{"compound": "LiInW2O8", "space_group": "C2/c", "method": "r²SCAN", "root mean square displacement (RMSD) of Li along the crystallographic a axis at 298 K [Å]": 0.129, "rms displacement of Li along the b axis at 298 K [Å]": 0.174, "298 K rms displacement ⟨u_c²⟩^(1/2) of lithium atoms [Å]": 0.120, "root mean square displacement (RMSD) of In along the crystallographic a axis at 298 K [Å]": 0.067, "rms displacement of In along the b axis at 298 K [Å]": 0.079, "298 K rms displacement ⟨u_c²⟩^(1/2) of indium atoms [Å]": 0.077}
{"compound": "ordered Mg0.5Zn0.5Se0.5S0.5", "space_group": "R3m", "method": "r²SCAN", "298 K rms displacement ⟨u_c²⟩^(1/2) of sulfur atoms [Å]": 0.103, "S RMS displacement ⊥ c at 298 K [Å]": 0.105}
{"compound": "Ba2MnSe3", "space_group": "Pnma", "method": "r2SCAN+rVV10", "root mean square displacement (RMSD) of Se along the crystallographic a axis at 298 K [Å]": 0.106, "rms displacement of Se along the b axis at 298 K [Å]": 0.103, "298 K rms displacement ⟨u_c²⟩^(1/2) of selenium atoms [Å]": 0.105}
{"compound": "scheelite-type CaCrO4", "method": "r²SCAN", "298 K rms displacement ⟨u_c²⟩^(1/2) of calcium atoms [Å]": 0.088, "Ca RMS displacement ⊥ c at 298 K [Å]": 0.093, "298 K rms displacement ⟨u_c²⟩^(1/2) of chromium atoms [Å]": 0.081, "Cr RMS displacement ⊥ c at 298 K [Å]": 0.073, "298 K rms displacement ⟨u_c²⟩^(1/2) of oxygen atoms [Å]": 0.103, "O RMS displacement ⊥ c at 298 K [Å]": 0.099}
{"compound": "Rb2PbThSe4", "space_group": "P2/m", "method": "r2SCAN+rVV10", "root mean square displacement (RMSD) of Rb along the crystallographic a axis at 298 K [Å]": 0.146, "rms displacement of Rb along the b axis at 298 K [Å]": 0.140, "298 K rms displacement ⟨u_c²⟩^(1/2) of rubidium atoms [Å]": 0.130, "root mean square displacement (RMSD) of Pb along the crystallographic a axis at 298 K [Å]": 0.119, "rms displacement of Pb along the b axis at 298 K [Å]": 0.122, "298 K rms displacement ⟨u_c²⟩^(1/2) of lead atoms [Å]": 0.122}
{"compound": "Sm3WO6(BO3)", "space_group": "P63", "method": "r²SCAN", "298 K rms displacement ⟨u_c²⟩^(1/2) of samarium atoms [Å]": 0.066, "Sm RMS displacement ⊥ c at 298 K [Å]": 0.067, "298 K rms displacement ⟨u_c²⟩^(1/2) of tungsten atoms [Å]": 0.057, "W RMS displacement ⊥ c at 298 K [Å]": 0.059, "298 K rms displacement ⟨u_c²⟩^(1/2) of boron atoms [Å]": 0.074, "B RMS displacement ⊥ c at 298 K [Å]": 0.071}
{"compound": "NaTiO(AsO4)", "space_group": "P21/c", "method": "r²SCAN", "root mean square displacement (RMSD) of As along the crystallographic a axis at 298 K [Å]": 0.066, "rms displacement of As along the b axis at 298 K [Å]": 0.063, "298 K rms displacement ⟨u_c²⟩^(1/2) of arsenic atoms [Å]": 0.071, "root mean square displacement (RMSD) of O along the crystallographic a axis at 298 K [Å]": 0.090, "rms displacement of O along the b axis at 298 K [Å]": 0.090, "298 K rms displacement ⟨u_c²⟩^(1/2) of oxygen atoms [Å]": 0.094}
{"compound": "Hf2N2S", "space_group": "P-3m1", "method": "r²SCAN", "298 K rms displacement ⟨u_c²⟩^(1/2) of hafnium atoms [Å]": 0.058, "Hf RMS displacement ⊥ c at 298 K [Å]": 0.056, "298 K rms displacement ⟨u_c²⟩^(1/2) of nitrogen atoms [Å]": 0.064, "N RMS displacement ⊥ c at 298 K [Å]": 0.066, "298 K rms displacement ⟨u_c²⟩^(1/2) of sulfur atoms [Å]": 0.069, "S RMS displacement ⊥ c at 298 K [Å]": 0.078}
{"compound": "Ba2Mn3As2O2", "space_group": "I4/mmm", "method": "r²SCAN", "298 K rms displacement ⟨u_c²⟩^(1/2) of oxygen atoms [Å]": 0.113, "O RMS displacement ⊥ c at 298 K [Å]": 0.092}
{"compound": "Rb2Ba6Sb5HO", "space_group": "I4/mcm", "method": "r2SCAN+rVV10", "298 K rms displacement ⟨u_c²⟩^(1/2) of rubidium atoms [Å]": 0.141, "Rb RMS displacement ⊥ c at 298 K [Å]": 0.165, "298 K rms displacement ⟨u_c²⟩^(1/2) of barium atoms [Å]": 0.132, "Ba RMS displacement ⊥ c at 298 K [Å]": 0.118, "298 K rms displacement ⟨u_c²⟩^(1/2) of antimony atoms [Å]": 0.136, "Sb RMS displacement ⊥ c at 298 K [Å]": 0.115}
{"compound": "CdZnSeS", "space_group": "P3m1", "method": "r²SCAN", "298 K rms displacement ⟨u_c²⟩^(1/2) of cadmium atoms [Å]": 0.124, "Cd RMS displacement ⊥ c at 298 K [Å]": 0.143, "298 K rms displacement ⟨u_c²⟩^(1/2) of zinc atoms [Å]": 0.116, "Zn RMS displacement ⊥ c at 298 K [Å]": 0.121, "298 K rms displacement ⟨u_c²⟩^(1/2) of selenium atoms [Å]": 0.103, "Se RMS displacement ⊥ c at 298 K [Å]": 0.128}
{"compound": "Sr2ZnN2", "space_group": "I4/mmm", "method": "r²SCAN", "298 K rms displacement ⟨u_c²⟩^(1/2) of strontium atoms [Å]": 0.086, "Sr RMS displacement ⊥ c at 298 K [Å]": 0.086, "298 K rms displacement ⟨u_c²⟩^(1/2) of zinc atoms [Å]": 0.080, "Zn RMS displacement ⊥ c at 298 K [Å]": 0.094, "298 K rms displacement ⟨u_c²⟩^(1/2) of nitrogen atoms [Å]": 0.087, "N RMS displacement ⊥ c at 298 K [Å]": 0.101}